Simulation summary

## Nb2PtPdSi2 [Pmn21], +1% biaxial strain in the (001) plane
GGA-PBEsol results
first-shell Nb bond distance (max.): 3.465 Å
ε⊥ (normal to the (001) plane): -0.841 %

## orthorhombic NbTi2HfN4 [No. 25], 6 GPa
GGA-PBE results
first-shell Nb bond distance (max.): 2.258 Å
change in cell volume: -2.083 %

## orthorhombic Nb2SrLi2O7 [No. 63], under uniaxial strain of -1% in the [010] direction
GGA-PBEsol results
first-shell Nb bond distance (max.): 2.100 Å
mean ε_trans: 0.364 %

## monoclinic NbTaP2 [No. 7], under biaxial strain of +0.75% in the (001) plane
GGA-PBEsol results
first-shell Nb bond distance (max.): 2.537 Å
ε⊥ (normal to the (001) plane): -0.626 %

## orthorhombic Nb2ZrHfN4 [No. 25], under biaxial strain of +2% in the (001) plane
r²SCAN results
first-shell Nb bond distance (max.): 2.275 Å
ε⊥ (normal to the (001) plane): -1.129 %

## LaYNb2O8 [P2], +0.75% biaxial strain in the (100) plane
r²SCAN results
remark: doubtful: the result may have an error that comes from the set-up or the analysis
first-shell Nb bond distance (max.): 2.286 Å

## Ta2Nb3N5 [Cm], -2% biaxial strain in the (001) plane
GGA-PBE results
first-shell Nb bond distance (max.): 2.265 Å
ε⊥ (normal to the (001) plane): 1.272 %

## monoclinic Nb6C5, under biaxial strain of +1.5% in the (010) plane
GGA-PBEsol results
first-shell Nb bond distance (max.): 2.290 Å
ε⊥ (normal to the (010) plane): -0.895 %

## Ta2NbWMo2 [Cmm2], +1% biaxial strain in the (100) plane
r²SCAN results
first-shell Nb bond distance (max.): 2.828 Å
ε⊥ (normal to the (100) plane): -0.842 %

## orthorhombic Nb3B4 [No. 71], under biaxial strain of -1% in the (001) plane
GGA-PBE results
first-shell Nb bond distance (max.): 2.600 Å
ε⊥ (normal to the (001) plane): 0.560 %

## monoclinic NbV2RuO8 [No. 8], under uniaxial strain of +2.25% in the [001] direction
GGA-PBEsol results
first-shell Nb bond distance (max.): 2.269 Å
mean ε_trans: -0.611 %

## monoclinic Nb2TaSe6 [No. 12], under biaxial strain of +3% in the (001) plane
PBE+D3(BJ) results
first-shell Nb bond distance (max.): 2.705 Å
ε⊥ (normal to the (001) plane): -1.540 %

## monoclinic W3NbCN3 [No. 8], under biaxial strain of +3% in the (001) plane
GGA-PBE results
first-shell Nb bond distance (max.): 2.273 Å
ε⊥ (normal to the (001) plane): -1.637 %

## monoclinic NbTaO5 [No. 11], under biaxial strain of +1.5% in the (001) plane
GGA-PBE results
first-shell Nb bond distance (max.): 2.276 Å
ε⊥ (normal to the (001) plane): -0.973 %

## Y3NbO7 [Cmmm], at 10 GPa
r²SCAN results
first-shell Nb bond distance (max.): 1.969 Å
change in cell volume: -5.437 %

## orthorhombic NbCr3Ta2C6 [No. 47], under uniaxial strain of +1.5% in the [010] direction
GGA-PBEsol results
first-shell Nb bond distance (max.): 2.177 Å
mean ε_trans: -0.192 %